When IrSi2 (Fm-3m) is calculated with r2SCAN, the ΔE (rutile) is 266 meV per atom.